HfO2:Sr,Nb (6.25 and 12.5 cat%, respectively) in the monoclinic P21/c phase, 0 GPa, Hf26Nb4Sr2O64 quasirandom supercell, single configuration | r2SCAN+rVV10 | mean Bader charge of Nb: 2.86 e | mean Bader charge of Hf: 2.72 e | mean Bader charge of Sr: 1.58 e | mean Bader charge of O: -1.33 e